Nb8Au (space group I4/mmm) / PBEsol / bulk modulus K: 190 GPa
TiPdAg2 (space group Pmmn) / PBEsol / bulk modulus K: 151 GPa
CaAgZn2 (space group R3m) / PBEsol / bulk modulus K: 45 GPa
strontium selenogallate (space group I422) / PBEsol / bulk modulus K: 34 GPa
Ti2PdAl3 (space group R-3m) / MACE-MPA-0 (machine-learned potential) / bulk modulus K: 128 GPa
B6As3PSb2 (space group P1) / PBEsol / bulk modulus K: 131 GPa
SrAuIn2Ge (space group I4mm) / PBEsol / bulk modulus K: 61 GPa
TaMo3Au2 (space group Amm2) / PET-OMat-S (machine-learned potential) / bulk modulus K: 200 GPa